Crystal, Case, Theory, Remark, Bader charge of the attacked In [e], Bader charge of the leaving O [e], Bader charge of the molecule's O [e], Bader charge of the transferred H [e]
non-crystalline In2O3, "reaction In-O + CH3OH → In-OCH3 + H-O of one molecule with one In-O bond, at one 2.23 Å bond picked for a low transition state, with the attacked In bonded to 5 O, and the leaving O to 4 In at angles of 95°, 109° and 111° to the bond, in the product", r2SCAN+rVV10, a learned potential made the glass; other bonds change too; the molecule falls apart with no barrier, 1.91, -1.32, -1.22, 0.65